Simulation summary

crystal  symmetry  system  measured  functional  remark  result
hexagonal zinc metatitanate(10-11) surface  -  film thickness 16.7 Å  bulk ZnTiO3 (R-3): band gap = 3.1 eV  DFT-HSE06  -  calculated smallest direct gap 4.686 eV
CaAl2Si2-type Mg2BaAs2  -  -  -  DFT-HSE06  -  volume 27.0 Å³ per atom
rhombohedral Tl2AgNaF6  R3, #146  point defect O_F (2-fold site), site fraction 1/18  -  DFT-r2SCAN  doubtful  calculated widest gap near the Fermi level 1.146 eV
triclinic cadmium sulphide (CdS)  P1, #1  point defect V_Cd× (site 3 of 6), cadmium-rich, 36 atoms/cell  -  PET-OMAD-S (machine-learned potential)  -  formation energy 3.97 eV
Mg2Cd2Hg4Te3Se5  I4mm  -  -  DFT-PBEsol  -  formation energy -0.35 eV per atom
monoclinic Ni2Hf3Si4  C2/m, #12  point defect As_Si (3-fold site), site fraction 1/12  -  DFT-r2SCAN  -  substitution energy 0.80 eV
trigonal Cd6SrBa2N6  P-31m, #162  -  -  DFT-PBEsol  -  volume 17.1 Å³ per atom
cubic AlPtCoMn  F-43m, #216  -  -  GAM  -  net magnetic moment 1.27 μB per atom
hexagonal Hg2U(10-10) surface  P6/mmm, #191  film thickness 8.8 Å  -  DFT (LDA)  -  calculated band gap 0.00 eV
Ba2ScRuO6  Fm-3m  neutral Ba interstitial, 30-atom cell  -  r2SCAN+D3(BJ)  not the ground state  calculated widest gap near the Fermi level 0.913 eV; calculated gap between filled and empty levels 0.000 eV
orthorhombic CuAgBaS2  Cmme, #67  -  -  DFT (LDA)  -  formation energy -1.06 eV per atom
monoclinic Ag3Au2(001) surface  C2/m, #12  film thickness 13.6 Å  -  DFT-HSE06  -  density of states within about 0.2 eV of the Fermi level 0.223 states/eV per atom